compound & case & theory & remark & nuclear quadrupole coupling constant C_Q of ¹⁷O [MHz] \\
\hline
InGaZnO4 (amorphous, low density, 4.75 g/cm³) & O atom (bonded to 2 In and 1 Ga; 3.75 Å from the defect) at an O vacancy holding one H (charge -1; as H on metal; the missing O was bonded to 3 In; nearest metals In at 1.6 Å, In at 1.9 Å, In at 2.1 Å, Zn at 3.0 Å and Zn at 3.3 Å) & LAK on r2SCAN geometries & such values missed their lab check; a learned potential made the glass; it may ionize in a larger cell; metals trap two of the electrons, and in HSE06 such forms are almost never as stable as charge +1 & -3.72 \\